DFT results

CuZn(110) on TaC(001) (rock salt structure) was studied in r²SCAN+rVV10, where its work of separation equals 1.94 J/m², its work of adhesion (capped at twice the metal surface energy) equals 1.94 J/m², its equilibrium contact angle equals 78.3 ° and its interfacial separation equals 2.30 Å.
Within r²SCAN+rVV10, TiN(001) on a W-terminated tungsten carbide-type WC(0001) substrate is found to have a work of separation of 2.56 J/m², a work of adhesion (capped at twice the metal surface energy) of 2.56 J/m², an equilibrium contact angle of 64.1 ° and an interfacial separation of 2.26 Å.
Ge1 La8 Pb5 (space group I-4) was studied in DFT (r2SCAN), where its V/N equals 34 A^3/atom.
I-42m Cu2ZnGeSe4(001) on P4/nmm LaSF(101), fit 2 was studied in r²SCAN+rVV10, where its work of separation equals 0.747 J/m², its shortest distance across the interface equals 2.27 Å and its interface dipole equals 0.0164 eV.